- free-standing ZrO2 slab (parent phase: polar orthorhombic Pca21, orientation: (111), cation layers: 6), polar axis ∥ c, per 1×2 cell of 92 Å²: 2 OH⁻ on the positive face, 2 H⁺ on the negative face, 2 La-for-Zr substitutions, 1 O vacancy, with La in the surface cation layer at the positive end of the polarization: LDA on r2SCAN+rVV10 geometries (remark: not checked against measurements; sensitive to the arrangement of H) change on doping in the vacuum-level step (polarization's positive face minus polarization's negative face) -0.16 eV